DFT results

| Formula | System | Method | Remark | C_Q(¹⁷O) [MHz] | Quadrupolar asymmetry parameter ηQ |
|---|---|---|---|---|---|
| a-InGaZnO4 | O atom (bonded to 1 In, 1 Ga and 1 Zn; 3.46 Å from the defect) at interstitial H (charge +1; as a hydroxyl; nearest metals Ga at 2.4 Å, Ga at 2.5 Å, In at 2.5 Å, In at 2.6 Å and Zn at 3.3 Å) | DFT-r2SCAN | such values missed their lab check; a learned potential made the glass | 5.96 | 0.41 |